Computed values

At the PBEsol ΔSCF on r2SCAN geometries level, C replacing N neighboring C replacing Si in β-silicon nitride (charge -3, on the N site with 3 Si at 1.73 to 1.74 Å, atom: C with 1 C at 1.37 Å, 1 N at 1.46 Å and 1 Si at 1.97 Å, part of the defect) (remark: such values missed their lab check) shows a core-level C 1s binding-energy shift (relative to C on Si's site at charge 0) of -6.08 eV. At the a mean-field microkinetic model on optB88-vdW//rev-vdW-DF2 (worse than guessing on published processes) level, AB-type thermal ALD of Rh on Rh(111) (A = Rh(C2H4)2Cp, B = O₃) (doses: 10 Pa for 2 s then 100 Pa for 10 s, with 5 s purges) (remark: this model missed its lab check; depends on steps whose barriers are unknown; the model has no sink for the precursor's carbon, so any that stays limits growth; no sign that the precursor is stable) shows a highest temperature of the ALD window (scanned from 50 to 400 °C) of 400 °C. According to transition-state theory on HSE06-D3(BJ)//r2SCAN+rVV10 with a ωB97M-V cluster correction, the reaction Si2Cl6(g) + H* → SiCl3* + SiHCl3(g) (exchange with a surface group; the two bonds swap partners) at a surface Ge atom next to Si on H/Si(001)-(2×1) surface (A_cell = 2.36 nm²) (remark: not checked against measurements; a lower path may exist) has a log10 of the rate constant of crossing the barrier in s⁻¹ (from the adsorbed state, 800 °C) of 0.3 and a log10 of the rate constant of crossing the barrier in s⁻¹ (from the adsorbed state, 1000 °C) of 2.4. At the r2SCAN-D4//ωB97X-D3(BJ) level, the gas-phase dissociative electron attachment e⁻ + TaCl4(NHMe) → TaCl4 + NHMe⁻ (remark: not checked against measurements) shows a thermochemical threshold energy at 0 K of 3.11 eV. According to scalar-relativistic PBE0, the molybdenum–lead neutral-atom pair in isolation (zero of energy at infinitely separated atoms, lowest electronic state obtained) (remark: not checked against measurements; lacks spin-orbit coupling, which matters here) has an interaction energy (1.1 Å apart) of 190.5 eV, an interaction energy (1.2 Å apart) of 126.9 eV, an interaction energy (1.3 Å apart) of 85.53 eV, an interaction energy (1.4 Å apart) of 58.06 eV, an interaction energy (1.5 Å apart) of 39.14 eV and an interaction energy (1.6 Å apart) of 26.07 eV. According to LAK ΔSCF on r2SCAN geometries, an In atom (neighbours O at 2.07, 2.14, 2.16, 2.20, 2.28 and 2.60 Å; nearest metal Ga at 2.88 Å; 3.92 Å from the defect) at an O vacancy (charge +2; the missing O was bonded to 1 In, 1 Ga and 1 Zn; nearest metals Zn at 2.2 Å, Ga at 3.0 Å, Zn at 3.4 Å, In at 3.4 Å and Zn at 3.4 Å) in low-density amorphous InGaZnO₄ (5.24 g/cm³) (remark: not checked against measurements; a learned potential made the glass; the structure isn't a minimum in HSE06; includes a lasting rearrangement of the glass; without the cell's charged background, about 0.2 eV higher per unit of positive charge) has a core-level In 3d binding-energy shift (relative to its element's mean in the defect-free film) of 0.39 eV. According to ωB97M-V/C-PCM//B3LYP-D4 with no outer waters, the complexation reaction [Sc(H₂O)₇]³⁺ + SO₄²⁻ = [Sc(SO₄)(H₂O)₅]⁺ + 2 H₂O in water (ligand, in any protonation state: sulfate) (remark: the same calculation in ωB97M-V/SMD missed its lab check) has a log10 of the binding constant at 25 °C of 29.6. At the rev-vdW-DF2 level, loss of one F atom from adsorbed MoF₃ to the surface, forming MoF₂* and F*, on Si-terminated Mo₃Si(110) (remark: further bonds break past the saddle) shows a Mo-F distance in the transition state (breaking bond) of 2.54 Å, a magnitude of the transition state's imaginary frequency (rigid slab) of 80 cm-1, a net Bader charge on the adsorbate in the transition state of -1.42 e and a zero-point correction to the forward barrier of -0.02 eV.